DFT results

| Crystal | Symmetry | Theory | Quadrupole coupling size (Zn) [MHz] | Highest NQR line (Zn) [MHz] | Field gradient Vzz (Sn) [×10²¹ V/m²] | Field gradient's asymmetry (Sn) | Field gradient Vzz (Te) [×10²¹ V/m²] | Field gradient's asymmetry (Te) |
|---|---|---|---|---|---|---|---|---|
| tetragonal Rb<sub>2</sub>ZnSnTe<sub>4</sub> | I-42m, no. 121 | r2SCAN+rVV10 | 2.18 | 0.655 | -2.12 | 0.00 | 47.0 | 0.65 |